Simulation summary

Compound; System; Method; Remark; Sheet deformation energy [eV]
one Y atom on suspended single-layer 1H-MoSe2 with a vacancy cluster of one Mo plus three nearest-neighbour Se atoms, cut from the top face; at the transition state for passing through; r2SCAN+rVV10; -; 1.78
one Cs atom on suspended single-layer 1H-WSe2 with a vacancy cluster of one W plus three nearest-neighbour Se atoms, cut from the top face; at the transition state for passing through; r2SCAN+rVV10; the saddle is unconfirmed; 2.55
single Pt atom on unsupported pristine trigonal-prismatic (1H) monolayer WSe2 at 2% equibiaxial tensile strain; at the transition state for passing through; r2SCAN+rVV10; the top is a crossing of two electronic states; 5.63